Calculated properties

Rh-Co compound RhCo7 [P-6m2], Ir dopant on a Co site (site 1 of 3), 1/21 substitution / DFT-HSE06 (remark: doubtful: the cell isn't fully relaxed) / substitution energy: -1.11 eV
GaAl2AsSb2 [I-4m2], Sn substituting for Ga, 1 in 5 / r2SCAN+SOC / substitution energy: 1.43 eV
hafnium indium nitride Hf6In2N [Fm-3m], neutral In vacancy, 36-site supercell / DFT-r2SCAN / mean outward shift of the defect site's first shell of neighbours: 0.022 Å / largest shift of a host atom: 0.055 Å
Al3In2P3Sb2 [R3m] / r2SCAN+D4 (remark: doubtful: it includes the strain energy of another functional's geometry) / energy of formation: -0.33 eV/atom
Zn4SeSTe2 [I-4] / Stillinger-Weber (force field) / transverse speed of sound in a polycrystal: 2.524 km/s / elastic Debye temperature: 288.4 K
PtSn4S3Se7 [Cm], 2D form, 2-layer-thick film / HISS / calculated band gap: 1.69 eV
Sr-Ru-Ir-Ga compound SrRuIrGa2 [I-4m2], neutral Ir antisite on the Ga site, 25-site supercell / DFT-HSE06 / density of states within about 0.4 eV of the Fermi level: 0.458 states/eV per atom
Cu2GeO3 [Cc] / MACE-MPA-0 (machine-learned potential) / volume: 13.0 Å³/atom
niobium titanium carbide Nb2TiC3 [C2/m] / DFT-r2SCAN / lattice constant a: 5.431 Å / lattice constant b: 9.407 Å / lattice constant c: 5.429 Å / density: 6.851 g/cm³ / mean distance to the nearest neighbour: 2.200 Å / β of the conventional cell: 109.5 °
Au3Cu [Pmmn], Hg substituting for Au (site 2 of 2), 1 in 24 / DFT-HSE06 (remark: doubtful: it includes the strain energy of another functional's geometry) / substitution energy: 0.11 eV
Sr4NiS6 [R-3c] / DFT-r2SCAN / energy of formation: -1.75 eV/atom
W-Pt-Ni compound WPt2Ni [I4/mmm], (100) surface, 7.6 Å thick layer / DFT-PBEsol / work function: 5.46 eV